Calculated properties

NaTl3W2O8 (P-3m1); DFT (r2SCAN); energy offset between the first and second valence bands 0.82 eV
C12H4F4I2N2 (P-1); r2SCAN+rVV10; energy offset between the first and second valence bands 0.05 eV
C3H2AgN3O3 (P21/c); r2SCAN+rVV10; energy offset between the first and second valence bands 0.00 eV
CsTl2Sb2Cl9 (P-3m1); r2SCAN+rVV10; energy offset between the first and second valence bands 2.10 eV
SnO2 (Pbcn); DFT (r2SCAN); energy offset between the first and second valence bands 0.00 eV
Cs2LiAsBr6 (Fm-3m); r2SCAN+rVV10; energy offset between the first and second valence bands 0.17 eV
TlAgMg2S4 (I-42m); DFT (r2SCAN); energy offset between the first and second valence bands 0.00 eV
Ba4AlNbO8 (Cmmm); DFT (r2SCAN); energy offset between the first and second valence bands 0.00 eV